DFT results

free-standing (101) slab of polar orthorhombic (Pca21) ZrO2 with 8 cation layers, polar axis c, bare / HSE06 on r2SCAN+rVV10 geometries (remark: not checked against measurements; it may have no barrier to the lower form; only metastable; the k-mesh can miss a band edge) / ionization potential (IP) on the positive-polarization side 5.50 eV / ionization energy (IE) at the face with negative polarization charge 7.33 eV / electron affinity (EA) on the face with positive polarisation charge 1.89 eV / EA (negative polar face) 3.73 eV / theoretical band-gap energy (counting any surface states) 3.60 eV